* o-HfO2 (Pca21) with Ce on 12.5% of cation sites in a clustered arrangement, stress-free conditions, Hf28Ce4O64 computational cell, 32 formula units reversing polarization by the lowest-barrier unconstrained path located: r2SCAN+rVV10 volume per cation site at the transition state 34.18 Å^3, calculated band gap (at the transition state) 2.49 eV